First-principles data

When an O atom (bonded to 2 In and 2 Zn; 3.41 Å from the defect) at interstitial H (charge +1; as a hydroxyl; nearest metals Zn at 2.4 Å, In at 2.6 Å, In at 2.7 Å, Zn at 2.9 Å and Zn at 3.0 Å) in amorphous InGaZnO4 quenched at 3 K/ps is calculated with LAK on r2SCAN geometries (remark: such values missed their lab check; a learned potential made the glass), the quadrupole coupling C_Q of ¹⁷O is 1.65 MHz.